[DFT-PBEsol] hexagonal mercury zinc telluride (HgZnTe2) (P6_3mc): density = 6.938 g/cm^3, average distance from each atom to its closest neighbor = 2.679 Å, a-axis length = 4.443 Å, c = 14.59 Å, mean bond length between the Te site and its 4 nearest neighbours = 2.729 Å